{"compound": "the transition state in the aqueous oxidation of the Ge-Ge bond of GeH2(OH)-GeH3 (a cluster model of germanium) by H2O2 with NH3", "system": "3 further explicit waters, etchant at 1 mol/L, its parts already together, one-step oxidation; at this point: 2 Ge-O bonds form, Ge-Ge breaks, O-O breaks and H transfer", "method": "ωB97M-V/SMD//B3LYP-D4", "Wiberg bond order between the central Ge and the leaving Ge": 0.64, "partial charge on the central Ge from IAO population analysis [e]": 0.87, "IAO charge q(Ge) of the leaving atom [e]": 0.14, "Ge-O WBO (bond being formed)": 0.56}
{"compound": "reaction RhCl(CO)2* → RhCl(CO)* + CO* on Si-terminated MnP-type RhSi(011) (axes b < a < c) precovered with 12.6 H per nm²", "system": "1.58 nm² cell", "method": "RPBE//rev-vdW-DF2", "remark": "the barrier may be too high, as the path starts above the reactants' lowest state; the saddle has no imaginary mode on a rigid slab; the layer rearranges into a higher form than its reference, and a lower one may exist", "transition-state level on the energy profile, with the gas-phase reactant as zero [eV]": 0.34, "change in transition-state energy from the clean surface, with both energies relative to the gas [eV]": 2.21}
{"compound": "a bilayer of MoSiGeN4 (N-Si-N-Mo-N-Ge-N from the bottom) on MoSi2N4 in AbBcBbA BcCaCcB stacking", "system": "sites lettered from the bottom, anions in capitals, strained to a common lattice", "method": "optB86b-vdW", "remark": "not checked against measurements", "calculated electronic band gap [eV]": 1.40}
{"compound": "4H-SiC", "space_group": "P63mc", "system": "Be on Si's site next to Mg on Si's site, 4H polytype, charge 0, spin 1, on the hexagonal site of Si and the hexagonal site of Si, about C1 symmetry, nucleus: C with 4 Si at 1.88 to 1.90 Å, 2.91 Å from the atom with the most spin", "method": "PBEsol on HSE06 geometries", "remark": "may be spin-contaminated", "¹³C isotropic hyperfine parameter a_iso [MHz]": 4.74, "dipolar part of the ¹³C hyperfine interaction, (A∥ − A_iso)/2 [MHz]": 4.79, "∫(ρ↑ − ρ↓) dV over the atom's Voronoi cell [electrons]": 0.093}
{"compound": "gaseous SiCl3(SH)", "system": "name: trichloro(sulfanyl)silane", "method": "binary-encounter-Bethe (BEB) theory on G0W0 levels//ωB97X-D3(BJ)", "remark": "not checked against measurements", "Maxwellian electron-impact ionization rate coefficient at Te = 2 eV [m³/s]": 2.9e-16, "Maxwellian electron-impact ionization rate coefficient at Te = 3 eV [m³/s]": 2.9e-15, "Maxwellian electron-impact ionization rate coefficient at Te = 5 eV [m³/s]": 2.1e-14, "Maxwellian electron-impact ionization rate coefficient at Te = 10 eV [m³/s]": 1.2e-13}
{"compound": "aluminum and molybdenum co-doped HfO2, monoclinic P21/c polymorph, 12.5% and 6.25% of cation sites respectively", "system": "stress-free, one quasi-random Hf26Al4Mo2O64 cell", "method": "r2SCAN+rVV10", "remark": "not checked against measurements", "calculated electronic band gap (counting any defect levels) [eV]": 2.15}
{"compound": "(101)-oriented alpha-cristobalite SiO2 with 4.9 Q3 Si-OH surface sites per nm²", "system": "band of the Si-O stretch of O bonded to Hf and Si (mixed with the Hf-O stretch of O bonded to Hf and Si; one mode per cell) at the reacting site after the step O-HfCl3* + H2S → O-HfCl2(SH)* + HCl (earlier: HfCl4 binds at O-H and loses Cl as HCl), 1.6 nm² cell", "method": "rev-vdW-DF2", "remark": "the product may have lower forms", "avg. bond length (stretching bonds) [Å]": 1.629}
{"compound": "Ta2Si", "space_group": "I4/mcm", "system": "free-standing 1.16 nm thick (110) film, 11 atomic layers, both faces Ta-terminated and cut 0.75 Å above the next Si layer", "method": "DFT (r2SCAN)", "remark": "this method missed its lab check on elements' work functions", "work function [eV]": 4.01}
{"compound": "o-Hf0.5Zr0.5O2(100) on a-Al2O3", "system": "Al atom (bonded to 5 O at 1.82 to 2.02 Å; 2.9 Å from the defect's centre; 2.3 Å into the amorphous Al2O3 from the interface) at interstitial O (charge 0; 4.1 Å into the amorphous Al2O3 from the interface) in a stack", "method": "hybrid DFT (HSE06)", "remark": "one small model of the interface; the alloy is an ordered stand-in; a lower structure may be missing", "IAO atomic charge of aluminum in the electronic ground state [e]": 1.32}
{"compound": "single I-for-Si substitution 5.0 Å under the mixed Si–Ti termination of TiSi(210)", "system": "axes b < c < a", "method": "RPBE on rescaled rev-vdW-DF2 geometries", "remark": "the same calculation in rev-vdW-DF2 missed its lab check on pure metals", "incorporation energy of I in place of Si (I supplied by gaseous HI minus ½ H2, displaced atom going to crystalline Si) [eV]": 4.41}
{"compound": "amorphous In-Ga-Zn-O (In:Ga:Zn = 2:3:1)", "system": "O atom (bonded to 1 In and 2 Ga at 1.81 to 2.12 Å), defect-free, quenched sample 4", "method": "r2SCAN with semicore states", "remark": "such values missed their lab check; a learned potential made the glass", "electric quadrupole coupling constant C_Q of the O-17 nucleus [MHz]": 4.72}
{"compound": "Ga2O3 with an amorphous structure", "system": "O atom (bonded to 3 Ga; 3.24 Å from the defect) at an O vacancy holding two H (charge +2; as one H on metal and a hydroxyl; the missing O was bonded to 3 Ga; nearest metals Ga at 1.8 Å, Ga at 1.8 Å, Ga at 2.3 Å, Ga at 2.9 Å and Ga at 3.3 Å)", "method": "LAK on r2SCAN geometries", "remark": "such values missed their lab check; a learned potential made the glass", "electric quadrupole coupling constant C_Q of the O-17 nucleus [MHz]": 6.90}
{"compound": "theta-aluminium oxide", "system": "H_{i}-Hf_{Al} associate, charge 0, Cs symmetry, local vibrational mode: the 3rd highest of 3", "method": "RPBE at r2SCAN's lattice", "harmonic vibrational frequency (100-site supercell, single k-point) [cm^-1]": 1335}
{"compound": "hydroxylated monoclinic HfO2(-111), with 2.3 terminal OH and 2.3 bridging OH per nm², then modified (added HCl: 0.8 per nm²)", "system": "recoil ejection of Cl from the surface, kick along the outward normal to the Cl atom, which has 1 Cl-Hf bond to the surface and is outermost, 1.31 nm² cell at 0 K, one trajectory after a recoil of 6.114 eV", "method": "r2SCAN molecular dynamics", "Cl rise (t = 10.3 fs) [Å]": 0.58, "Cl rise (t = 19.3 fs) [Å]": 1.05, "Cl rise (t = 29.8 fs) [Å]": 1.56, "Cl rise (t = 40.3 fs) [Å]": 2.03, "Cl rise (t = 52.3 fs) [Å]": 2.54}
{"compound": "AlN(0001), with OH on three in four of the top Al atoms and H2O on the rest, after adsorbing 8.0 HCl per nm²", "system": "1.00 nm² cell", "method": "RPBE//r2SCAN+rVV10", "remark": "a rebuilt layer, which a real surface needn't reach; the polar slab has an unscreened field; the starting surface has a lower form", "vacuum level offset between the modified and unmodified surfaces (modified minus unmodified), referenced to the bulk-like region of the slab [eV]": 1.51}
{"compound": "gaseous GeCl2Br", "system": "name: bromodichlorogermyl radical", "method": "binary-encounter-Bethe (BEB) theory on G0W0 levels//ωB97X-D3(BJ)", "remark": "not checked against measurements", "electron impact energy at maximum σ_ion [eV]": 64}